Calculated properties

DFT (r2SCAN) predicts that the (101̄4) face of zirconium niobium carbide ZrNbC₂ (R3̄m, no. 166) (ZrNbC₂-terminated, with ZrNbC₂ beneath) has a surface formation energy of 1.58 J/m^2.
DFT (r2SCAN) gives the (100) C1 N4 Si2 surface (Aea2, no. 41) (N-terminated, with Si beneath) a vertical relaxation of surface nitrogen (negative towards the centre of the slab) of -0.08 Å.